First-principles data

ordered Mg₀.₆Hg₀.₄Se (space group I4̄m2) / AMSET without the carriers' screening of phonons (r2SCAN's bands fitted to HSE06's, with spin-orbit coupling) / p-type carrier mobility at 600 K computed with AMSET 4 cm²/(V s) / maximum p-type power factor at 600 K from AMSET 6.4 μW/(cm K²) / S (AMSET, p = 10¹⁹ cm⁻³, T = 600 K) 452 μV/K / peak p-type ZT at 600 K with an assumed lattice thermal conductivity 0.29 / hole mobility μ_h at 600 K along the second-highest-mobility axis (AMSET) 6 cm²/(V s) / 1/τ_POP (holes, pure crystal, 600 K) 359.1 per ps
CaSb₂Te₄ (space group R3̄m) / AMSET without the carriers' screening of phonons (r2SCAN's bands fitted to HSE06's, with spin-orbit coupling) / p-type carrier mobility at 600 K computed with AMSET 24 cm²/(V s) / maximum p-type power factor at 600 K from AMSET 4.1 μW/(cm K²) / S (AMSET, p = 10¹⁹ cm⁻³, T = 600 K) 281 μV/K / peak p-type ZT at 600 K with an assumed lattice thermal conductivity 0.21 / hole mobility μ_h at 600 K along the second-highest-mobility axis (AMSET) 31 cm²/(V s) / 1/τ_POP (holes, pure crystal, 600 K) 138.3 per ps
Ge₂SeS₂ (space group Cc) / AMSET without the carriers' screening of phonons (r2SCAN's bands fitted to HSE06's, with spin-orbit coupling) / p-type carrier mobility at 600 K computed with AMSET 5 cm²/(V s) / maximum p-type power factor at 600 K from AMSET 6.7 μW/(cm K²) / S (AMSET, p = 10¹⁹ cm⁻³, T = 600 K) 463 μV/K / peak p-type ZT at 600 K with an assumed lattice thermal conductivity 0.29 / hole mobility μ_h at 600 K along the second-highest-mobility axis (AMSET) 3 cm²/(V s) / 1/τ_POP (holes, pure crystal, 600 K) 267.8 per ps
CuPdSbS₃ (space group P2₁2₁2₁), temperature: 600, carriers: holes, doping: 19 / AMSET, without screening, in r2SCAN with spin-orbit coupling / p-type carrier mobility at 600 K computed with AMSET 10 cm²/(V s) / S (AMSET, p = 10¹⁹ cm⁻³, T = 600 K) 479 μV/K / maximum p-type power factor at 600 K from AMSET 14.6 μW/(cm K²)
BaCdSe₂ (space group Pnma) / AMSET without the carriers' screening of phonons (r2SCAN's bands fitted to HSE06's, with spin-orbit coupling) / p-type carrier mobility at 600 K computed with AMSET 3 cm²/(V s) / maximum p-type power factor at 600 K from AMSET 4.8 μW/(cm K²) / S (AMSET, p = 10¹⁹ cm⁻³, T = 600 K) 479 μV/K / peak p-type ZT at 600 K with an assumed lattice thermal conductivity 0.24 / hole mobility μ_h at 600 K along the second-highest-mobility axis (AMSET) 0.0 cm²/(V s) / 1/τ_POP (holes, pure crystal, 600 K) 766.7 per ps
Lu2CdSe4 (space group Fd-3m) / AMSET without the carriers' screening of phonons (r2SCAN's bands fitted to HSE06's, with spin-orbit coupling) / p-type carrier mobility at 600 K computed with AMSET 8 cm²/(V s) / maximum p-type power factor at 600 K from AMSET 6.2 μW/(cm K²) / S (AMSET, p = 10¹⁹ cm⁻³, T = 600 K) 401 μV/K / peak p-type ZT at 600 K with an assumed lattice thermal conductivity 0.30 / hole mobility μ_h at 600 K along the second-highest-mobility axis (AMSET) 8 cm²/(V s) / 1/τ_POP (holes, pure crystal, 600 K) 259.9 per ps
CuAlTe2 (space group I-42d) / AMSET without the carriers' screening of phonons (r2SCAN's bands fitted to HSE06's, with spin-orbit coupling) / p-type carrier mobility at 600 K computed with AMSET 74 cm²/(V s) / maximum p-type power factor at 600 K from AMSET 24.6 μW/(cm K²) / S (AMSET, p = 10¹⁹ cm⁻³, T = 600 K) 372 μV/K / peak p-type ZT at 600 K with an assumed lattice thermal conductivity 0.84 / hole mobility μ_h at 600 K along the second-highest-mobility axis (AMSET) 72 cm²/(V s) / 1/τ_POP (holes, pure crystal, 600 K) 41.0 per ps
AgCd2InS4 (space group Cm) / AMSET without the carriers' screening of phonons (r2SCAN's bands fitted to HSE06's, with spin-orbit coupling) / p-type carrier mobility at 600 K computed with AMSET 5 cm²/(V s) / maximum p-type power factor at 600 K from AMSET 6.0 μW/(cm K²) / S (AMSET, p = 10¹⁹ cm⁻³, T = 600 K) 458 μV/K / peak p-type ZT at 600 K with an assumed lattice thermal conductivity 0.28 / hole mobility μ_h at 600 K along the second-highest-mobility axis (AMSET) 1 cm²/(V s) / 1/τ_POP (holes, pure crystal, 600 K) 304.0 per ps
sulvanite Cu₃NbTe₄, temperature: 600, bands: hse06, carriers: holes, doping: 19 / AMSET without the carriers' screening of phonons (r2SCAN's bands fitted to HSE06's, with spin-orbit coupling) / p-type carrier mobility at 600 K computed with AMSET 163 cm²/(V s) / hole mobility μ_h at 600 K along the second-highest-mobility axis (AMSET) 163 cm²/(V s) / fraction of hole scattering due to polar phonons in the pure crystal at 600 K 85 % / 1/τ_POP (holes, pure crystal, 600 K) 17.1 per ps / AMSET-calculated mobility at 600 K for a hole concentration of 10¹⁹ cm⁻³ 83 cm²/(V s) / electrical conductivity σ computed with AMSET for 10¹⁹ cm⁻³ hole doping at 600 K 134 S/cm
CsK2Ag3As2 (space group R-3m) / AMSET without the carriers' screening of phonons (r2SCAN's bands fitted to HSE06's, with spin-orbit coupling) / p-type carrier mobility at 600 K computed with AMSET 10 cm²/(V s) / maximum p-type power factor at 600 K from AMSET 9.3 μW/(cm K²) / S (AMSET, p = 10¹⁹ cm⁻³, T = 600 K) 384 μV/K / peak p-type ZT at 600 K with an assumed lattice thermal conductivity 0.32 / hole mobility μ_h at 600 K along the second-highest-mobility axis (AMSET) 11 cm²/(V s) / 1/τ_POP (holes, pure crystal, 600 K) 220.1 per ps
chalcopyrite AgGaSe₂ (space group I4̄2d) / AMSET without the carriers' screening of phonons (r2SCAN's bands fitted to HSE06's, with spin-orbit coupling) / p-type carrier mobility at 600 K computed with AMSET 17 cm²/(V s) / maximum p-type power factor at 600 K from AMSET 9.7 μW/(cm K²) / S (AMSET, p = 10¹⁹ cm⁻³, T = 600 K) 376 μV/K / peak p-type ZT at 600 K with an assumed lattice thermal conductivity 0.37 / hole mobility μ_h at 600 K along the second-highest-mobility axis (AMSET) 15 cm²/(V s) / 1/τ_POP (holes, pure crystal, 600 K) 127.8 per ps
defect chalcopyrite CdGa₂Se₄ / AMSET without the carriers' screening of phonons (r2SCAN's bands fitted to HSE06's, with spin-orbit coupling) / p-type carrier mobility at 600 K computed with AMSET 10 cm²/(V s) / maximum p-type power factor at 600 K from AMSET 9.5 μW/(cm K²) / S (AMSET, p = 10¹⁹ cm⁻³, T = 600 K) 429 μV/K / peak p-type ZT at 600 K with an assumed lattice thermal conductivity 0.41 / hole mobility μ_h at 600 K along the second-highest-mobility axis (AMSET) 10 cm²/(V s) / 1/τ_POP (holes, pure crystal, 600 K) 162.4 per ps
Bi2Se3 (space group Pnma) / AMSET without the carriers' screening of phonons (r2SCAN's bands fitted to HSE06's, with spin-orbit coupling) / p-type carrier mobility at 600 K computed with AMSET 4 cm²/(V s) / maximum p-type power factor at 600 K from AMSET 7.7 μW/(cm K²) / S (AMSET, p = 10¹⁹ cm⁻³, T = 600 K) 487 μV/K / peak p-type ZT at 600 K with an assumed lattice thermal conductivity 0.35 / hole mobility μ_h at 600 K along the second-highest-mobility axis (AMSET) 4 cm²/(V s) / 1/τ_POP (holes, pure crystal, 600 K) 328.3 per ps
RhTe₆I₃ (space group R3̄c) / AMSET without the carriers' screening of phonons (r2SCAN's bands fitted to HSE06's, with spin-orbit coupling) / p-type carrier mobility at 600 K computed with AMSET 12 cm²/(V s) / maximum p-type power factor at 600 K from AMSET 13.2 μW/(cm K²) / S (AMSET, p = 10¹⁹ cm⁻³, T = 600 K) 459 μV/K / peak p-type ZT at 600 K with an assumed lattice thermal conductivity 0.64 / hole mobility μ_h at 600 K along the second-highest-mobility axis (AMSET) 7 cm²/(V s) / 1/τ_POP (holes, pure crystal, 600 K) 149.4 per ps
BeTe (space group F-43m) / AMSET without the carriers' screening of phonons (r2SCAN's bands fitted to HSE06's, with spin-orbit coupling) / p-type carrier mobility at 600 K computed with AMSET 111 cm²/(V s) / maximum p-type power factor at 600 K from AMSET 20.4 μW/(cm K²) / S (AMSET, p = 10¹⁹ cm⁻³, T = 600 K) 339 μV/K / peak p-type ZT at 600 K with an assumed lattice thermal conductivity 0.74 / hole mobility μ_h at 600 K along the second-highest-mobility axis (AMSET) 111 cm²/(V s) / 1/τ_POP (holes, pure crystal, 600 K) 31.2 per ps
Al₂GeS (space group I4̄2d) / AMSET without the carriers' screening of phonons (r2SCAN's bands fitted to HSE06's, with spin-orbit coupling) / p-type carrier mobility at 600 K computed with AMSET 18 cm²/(V s) / maximum p-type power factor at 600 K from AMSET 35.1 μW/(cm K²) / S (AMSET, p = 10¹⁹ cm⁻³, T = 600 K) 522 μV/K / peak p-type ZT at 600 K with an assumed lattice thermal conductivity 1.09 / hole mobility μ_h at 600 K along the second-highest-mobility axis (AMSET) 17 cm²/(V s) / 1/τ_POP (holes, pure crystal, 600 K) 79.8 per ps